compound & symmetry & method & bulk modulus [GPa] \\
\hline
tetragonal Ba2AuAlO4 & P4/mmm & GGA-PBEsol & 108 \\